First-principles data

DFT-PBEsol predicts that BaAg2ZrO4 (C2/m, monoclinic) has a mean atomic volume of 18 Å3/atom.